- PtZn$_{7}$ intermetallic (Fm-3m, No. 225): HSE06 calculated electronic band gap 0.00 eV
- Ba3Ta2CrO9 (P-3m1): MN12-SX calculated electronic band gap 0.00 eV
- BaCoSe2O8 (R-3), spins parallel: r²SCAN calculated electronic band gap 1.83 eV
- magnesium lanthanum hafnium oxide (MgLa$_{2}$HfO$_{6}$) (R3, No. 146): HSE06 calculated electronic band gap 6.37 eV
- strontium vanadium platinum oxide (Sr$_{2}$VPtO$_{6}$) (Fm-3m, No. 225): HSE06 calculated electronic band gap 0.00 eV
- C2 Cd1 Si1 Ti4 (P-6m2, No. 187): MS-PBEl calculated electronic band gap 0.00 eV
- TiMo2Si3Ge3 (C2), +2.4% uniaxial strain along [010]: r²SCAN calculated electronic band gap 0.00 eV
- C1 Mo2 N2 Ta1 (P3m1, No. 156): r²SCAN calculated electronic band gap 0.00 eV
- InPd4BiSb2 (Cc): HISS calculated electronic band gap 0.00 eV
- strontium tin sulfide (Sr$_{2}$SnS$_{3}$) (C2/c, No. 15): GLLB-SC calculated electronic band gap 3.24 eV
- Ca2LaInS4 (Imma), Imma order with 62% unlike pairs: r²SCANh calculated electronic band gap 0.53 eV
- IrNi$_{5}$ intermetallic (P-62m, No. 189), external pressure of 4 GPa: v2-sregTM calculated electronic band gap 0.00 eV
- Se1 Te1 V1 (P3m1, No. 156): PBEsol+SOC calculated electronic band gap 0.00 eV
- ZrNi3Ge2Si2 (Pm), +5.4% shear strain between [010] and [100]: HSE06 calculated electronic band gap 0.00 eV
- C$_{2}$H$_{5}$N$_{7}$O$_{4}$ (P2$_{1}$/c, No. 14), external pressure of 1 GPa: HSE06+D3(BJ) (remark: doubtful: the cell isn't fully relaxed) calculated electronic band gap 3.40 eV
- AuInBrI3 (P1), on the lattice of AuGaBrI3: vdW-DF2 (remark: doubtful: this method may have relaxed the cell to another structure than the given one) calculated electronic band gap 1.35 eV
- ordered Hf$_{2.5}$Zr$_{1.5}$PtCu (Cm, No. 8), external pressure of 4.5 GPa: SG4 calculated electronic band gap 0.00 eV
- In2GeSTe2 (P3m1): LDA calculated electronic band gap 0.00 eV
- lutetium scandium oxide (LuScO$_{3}$) (R3m, No. 160): LAK calculated electronic band gap 3.48 eV
- KLiSn4Cl10 (I422), at 3 GPa: HSE06@PBE calculated electronic band gap 3.62 eV
- Ga2Al4AsBi5 (P3m1), +2% biaxial strain in the (11-20) plane: vdW-DF2 calculated electronic band gap 0.00 eV
- MgSnP2O8 (C2/m): r²SCAN calculated electronic band gap 3.76 eV
- Ga1 In1 N4 Sc1 Y1 (Pm, No. 6): r²SCAN calculated electronic band gap 1.98 eV
- HgZn3S2Se2 (R3m): Hartree-Fock calculated electronic band gap 7.35 eV